Computed values

Crystal, Symmetry, Case, lab value, Method, Remark, Result
MnCoPtGa, F-43m, "(110) surface, 8.4 Å film", -, HSE06, -, mean density of states in a window of roughly ±0.2 eV centred on E_F 0.282 states/eV per atom; spin polarization near E_F -9.52 %; largest on-site spin moment 4.291 μB
La3Ga3Ge, Imm2, -, -, r2SCAN, -, ΔH_f -0.80 eV/atom
A15 IrCr3, -, "magnesium on the iridium site (Mg_Ir), Mg doping level: 25%", -, r²SCAN-L, -, mean density of states in a window of roughly ±0.4 eV centred on E_F 1.218 states/eV per atom
rhombohedral Ni3Cu2Ge2, R-3m, "(10-11) facet, 10.1-Å-thick slab", -, HSE06, -, mean density of states in a window of roughly ±0.2 eV centred on E_F 0.397 states/eV per atom
rhombohedral ordered Cd0.8Zn0.2O, R3m, -, -, r2SCAN, -, computed occupied-unoccupied gap 0.134 eV
ScTiIrNi, F-43m, "(110) surface, 4.4 Å film", -, HISS+SOC, -, computed VBM–CBM gap 0.00 eV
orthorhombic ordered Sr0.5Ca1.5Ge, Pmc21, -, -, r²SCAN+D3(BJ)-ATM, -, volume 28.7 Å³/atom
tetragonal Mg2GeSe4, I-42m, "neutral magnesium-site vacancy (V_Mg), simulation box of 35 atoms", "undoped Mg2GeSe4 (orthorhombic, Pnma): band gap 2.02 eV (single crystal)", RS-DDH, -, computed largest E_g near the Fermi energy 2.167 eV; computed occupied-unoccupied gap 0.000 eV; net μ_spin per cell 2 μB; largest on-site spin moment 0.258 μB
Fe5GaAl2, I4/mmm, "neutral Ga vacancy, 32-atom cell", -, HSE06, -, mean density of states in a window of roughly ±0.4 eV centred on E_F 0.326 states/eV per atom; spin polarization near E_F -30.76 %; net μ_spin per cell 50.45 μB; largest on-site spin moment 2.924 μB
rhombohedral nickel stannate, R3c, "copper on the nickel site (Cu_Ni), substituted fraction x = 1/8", -, r2SCAN, -, net μ_spin per cell 1 μB; largest on-site spin moment 1.624 μB
HgMnO3, R-3, "neutral O vacancy, 40-atom cell", -, PBE0, -, computed largest E_g near the Fermi energy 2.015 eV; computed occupied-unoccupied gap 2.015 eV; net μ_spin per cell 0.000 μB; largest on-site spin moment 2.864 μB
orthorhombic Ni2Pt3CoFe2, Pmmm, "ruthenium on the iron site (Ru_Fe), substituted fraction x = 1/8", -, PBEsol, -, mean density of states in a window of roughly ±0.4 eV centred on E_F 0.911 states/eV per atom; spin polarization near E_F -34.60 %; net μ_spin per cell 39.02 μB; largest on-site spin moment 3.076 μB
Sc4PdNi2Zn, R-3m, "(10-10) surface, 6.5 Å film", -, vdW-DF2, doubtful: it includes the strain energy of another functional's geometry, surface energy per unit area 1.14 J/m^2
rhombohedral ordered In0.5Ga0.5F3, R-3, "(11-20) facet, 10.3-Å-thick slab", -, HSE06, -, ionization energy 11.46 eV
monoclinic Ni2LaO4, C2/c, "yttrium on the lanthanum site (Y_La), substituted fraction x = 1/4", -, r2SCAN, -, computed occupied-unoccupied gap 0.000 eV
trigonal Ti6GeSi2, P31m, -, -, r²SCAN+rVV10, -, mean density of states in a window of roughly ±0.4 eV centred on E_F 0.616 states/eV per atom
monoclinic ordered Hf0.8Zr0.2S2, C2/m, "free-standing 2D crystal, 1L", -, HSE06+D3, -, "computed direct gap E_g,dir 2.073 eV"
rhombohedral GaGeSe, R-3m, -, -, rVV10, -, compression modulus 37 GPa
tetragonal MoBi2O6, P42/mnm, "tin on the bismuth site (Sn_Bi), Sn doping level: 12.5%", -, rev-vdW-DF2+U, -, net μ_spin per cell 1 μB; largest on-site spin moment 0.852 μB
YPdGe2, C2/m, "Ni substituting for Pd, 1 in 8", -, r2SCAN, "doubtful: the cells may differ in a second way, such as a distortion that only some of them made, so their differences needn't come from the stated change", mean density of states in a window of roughly ±0.4 eV centred on E_F 0.312 states/eV per atom
LaCoIn5, P4/mmm, -, -, OFR2, -, mean density of states in a window of roughly ±0.4 eV centred on E_F 0.478 states/eV per atom
monoclinic Mo10W, C2/m, "(100) facet, 4.8-Å-thick slab", -, r2SCAN, -, mean NN distance 2.542 angstrom; distance between the top and bottom atomic planes of the slab 4.113 angstrom; min. internuclear distance 2.487 angstrom
monoclinic CdGePAs, Cc, "(010) facet, 4.1-Å-thick slab", -, HSE06, -, "computed direct gap E_g,dir 1.706 eV"
InCuAuHf, -, "slab cut parallel to the (110) plane, thickness of about 9 Å, with substitution of the outermost Cu by Zn", -, HSE06, -, mean density of states in a window of roughly ±0.2 eV centred on E_F 0.217 states/eV per atom
tetragonal ZnAuSrSi2, I-4m2, "(100) facet, 4.3-Å-thick slab", -, r²SCAN+SOC, doubtful: it includes the strain energy of another functional's geometry, surface energy per unit area 0.95 J/m^2
monoclinic In2Te, C2/m, "(001) facet, 12.4-Å-thick slab", -, optPBE-vdW, doubtful: it includes the strain energy of another functional's geometry, surface energy per unit area 0.06 J/m^2
tetragonal CuAgLaGe2, I-4m2, "neutral lanthanum-site vacancy (V_La), 25-atom cell, chemical potentials of the pure elements", -, PBEsol, -, defect formation enthalpy ΔH_f 4.57 eV
tetragonal Ni4ScAs2, P42/mnm, -, -, LDA, -, mean density of states in a window of roughly ±0.4 eV centred on E_F 0.735 states/eV per atom
tetragonal CoIrLaSi2, I-4m2, "neutral cobalt-site vacancy (V_Co), simulation box of 25 atoms", -, r2SCAN, -, average nearest-neighbor outward relaxation at the defect site -0.093 angstrom; maximum host-atom displacement Δr_max 0.145 angstrom
orthorhombic Nb3As2P, Imm2, -, -, PBEsol, -, Debye temperature from elastic constants 476.8 K
orthorhombic Ni5SrP2, Immm, -, -, optPBE-vdW, doubtful: it includes the strain energy of another functional's geometry, ΔH_f -0.54 eV/atom
tetragonal NiPt2CoFe2, P4mm, "(110) facet, 5.6-Å-thick slab", -, PBEsol, -, mean density of states in a window of roughly ±0.2 eV centred on E_F 1.183 states/eV per atom; largest on-site spin moment 3.219 μB